crystal	case	method	perpendicular strain ε_⊥ along the (0001) normal [%]
WZ AsGa	-3% biaxial strain in the (0001) plane	DFT-PBE	1.123